First-principles data

HSE06 hybrid DFT run on a Si dangling bond (backed by two O and one Si) near the interface of SiO2 on Si(001) (model 2), 0.9 Å into the amorphous SiO2 from interface 1, total charge 0, reaction: Si• + HCl → Si-Cl + H (remark: one path at one site in one model; a route with other bond changes is lower; not checked against measurements) finished: forward barrier = 0.72 eV, reverse barrier = 0.49 eV
HISS run on an N vacancy near the interface of Si3N4 on the polar faces of GaN, 0.8 Å into the GaN from interface 2, the N face, (000-1), of GaN against Si3N4, total charge +2, reaction: H in the N vacancy → the vacancy + H on a nearby anion (remark: one path at one site in one model; not checked against measurements) finished: forward barrier = 2.13 eV, reverse barrier = 3.76 eV, reaction energy (final less initial state) = -1.63 eV